| Crystal | Symmetry | System | Theory | Remark | Result |
|---|---|---|---|---|---|
| Ce-doped polar orthorhombic Hf0.5Zr0.5O2 (Pca2₁) with Ce on 12.5% of cation sites | - | lattice-matched to the polar phase's (111) plane under -2% biaxial strain, own minimum-energy orientation, cation disorder from a single Hf14Zr14Ce4O64 SQS | PBEsol | not checked against measurements | energy relative to the polar Pca21 film -0.3 meV per formula unit |
| amorphous Ga-Zn-O with Ga:Zn = 1:1 | - | Ga atom (bonded to 4 O; 3.15 Å from the defect) at interstitial H (charge +1; as a hydroxyl; nearest metals Zn at 2.4 Å, Ga at 2.4 Å, Zn at 2.4 Å, Ga at 2.6 Å and Zn at 3.0 Å) | HSE06 on r2SCAN geometries | such values missed their lab check; a learned potential made the glass | quadrupole coupling C_Q of ⁷¹Ga -10.6 MHz |
| dimerized Si(100) (2×1) with a monolayer of F, one on each dimer atom | - | surface F atom (bonded to Zr of the adsorbate; 2.6 Å above the adsorbate-free surface's top heavy atom; one of 2 alike) beside reacted Zr(NMe2)4 (split into C4H12F2N2Zr (with F2 from the slab, with no bond to the surface) and 2 × C2H6N (on Si)), surface concentration Γ = 0.85 nm⁻² | PBEsol ΔSCF on r2SCAN+rVV10 geometries | its lab check passed, but had no case like this; other products may be lower | core-level F 1s binding energy (from the vacuum level of the adsorbate-free surface, calibrated to one measured line) 689.74 eV |
| gas-phase oxygen atom transfer reaction CoCl2 + N2O → CoOCl2 + N2 | - | - | ωB97X-D3(BJ) | - | Co-O distance (new bond in the first product) 1.56 Å; Co-O Mayer bond order (new bond in the first product) 1.85; Hirshfeld charge on the Co in the first product 0.41 e |
| baddeleyite (ZrO2) | - | Sc_Zr–Cl_O complex, charge -1, spin 1/2, on the O site with 3 Zr at a mean 2.09 Å, about C1 symmetry, nucleus: Sc with 6 O at 2.03 to 2.61 Å and 1 Cl at 2.40 Å, part of the defect, 4.63 Å from the atom with the most spin | PBEsol on HSE06 geometries | transition-metal guests' couplings missed their lab check | isotropic ⁴⁵Sc hyperfine coupling a 0.68 MHz; axial ⁴⁵Sc hyperfine coupling b (A∥ = a + 2b) 0.20 MHz |
| O/Mo(110) (2×1), θ = 0.5 ML, threefold-hollow adsorption | - | one impact of a neutral 35 eV Ar atom, θ = 0°, impact point 0.1 Å from the centre of the largest gap among the topmost atoms, trajectory 1.57 Å from Mo 0.1 Å beneath the top and 1.60 Å from Mo 0.1 Å beneath the top, T = 0 K | r2SCAN molecular dynamics | not checked against measurements; one trajectory, not a mean | number of the slab's bonds left broken 0.00 |
| IrSi | #62 | Al_Ir center | PBEsol on r2SCAN geometries | not checked against measurements | solution energy (against bulk Al and bulk Ir) 0.55 eV |
| zinc-blende GaAs | - | Pt_Ga center, charge +1, spin 1, about Cs symmetry, nucleus: As with 4 Ga at 2.45 to 2.46 Å, 6.18 Å from the atom with the most spin | r2SCAN on HSE06 geometries | the ground state is unsure; sensitive to the k-mesh | quadrupole coupling eQVzz/h of ⁷⁵As 15.2 MHz; net spin on the atom (in its Voronoi cell) 0.024 electrons |
| tungstenite (WS2) | #194 | N_S center, 2H polytype, at the measured lattice, charge 0, C3v symmetry, local vibrational mode: the highest of 3 | HSE06 | - | harmonic wavenumber 626 cm-1 |
| oxygen vacancy (V_O) in the vicinity of the HfO2/Si(001) interface | - | 6.5 Å into the amorphous HfO2 from interface 1, the upper (001) face of Si against HfO2, total charge +2, reaction: H in the O vacancy + H on a nearby anion → the vacancy + H2 | r2SCAN | one path at one site in one model; the H2 is bound to the site; a doubtful saddle; no saddle lies above both ends; not checked against measurements | forward barrier 0.96 eV |
| Ta self-diffusion along the Σ7 (321)[-111] symmetric tilt grain boundary in bcc Ta | - | - | RPBE | the same calculation in r2SCAN missed its lab check; metastable, as the host can rebuild around the defect | formation energy of the Ta self-interstitial 1.52 eV |
| the reaction RuOF4* + Si* → RuOF3* + SiF* on Ru(0001) precovered with 11.8 Si per nm² | - | 1.02 nm² cell | RPBE//rev-vdW-DF2 | the surface itself rearranges; an adsorbed state may be short-lived; it may split as it lands; the layer has a lower arrangement that the search missed; the barrier may be too high, as the path starts above the reactants' lowest state; the layer rearranges into a higher form than its reference, and a lower one may exist; only an estimate, as no saddle converged | activation barrier from the separately adsorbed reactants 1.85 eV |